Within r2SCAN+rVV10, Ba2AgAu3Sb4 [P-4m2] is found to have a Ba 5d partial density of states at the Fermi level per eV per Ba atom of 0.25, an Ag 4d partial density of states at the Fermi level per eV per Ag atom of 0.089, an Au 5d partial density of states at the Fermi level per eV per Au atom of 0.16, a Sb 5s partial density of states at the Fermi level per eV per Sb atom of 0.035 and a Sb 5p partial density of states at the Fermi level per eV per Sb atom of 0.57.
Within r2SCAN+rVV10 shifted to the HSE06 gap, CuZn2F8 [P-1] is found to have a calculated optical absorption onset relative to E_g of 0.05 eV, a direct absorption edge (α = 10 μm⁻¹) of 1.68 eV, an α at 589 nm (direct transitions only) of 3.8 per μm and an ideal solar cell efficiency for a 0.5 μm thick absorber with direct absorption only of 29.5 %.
Within r2SCAN shifted to the HSE06 gap with spin–orbit coupling, RhTe6Br3 [R-3c] is found to have a refractive index perpendicular to the c axis at 589 nm of 4.36 and an index of refraction along c at a wavelength of 589 nm of 4.93.
SrYScTe4 [P2/m] was studied in r2SCAN+rVV10, where its electron effective mass along b equals 0.30 m_0, its m_e* along [101] equals 0.38 m_0 and its effective mass m_n* for electrons 3° away from [10−1] equals 4.1 m_0.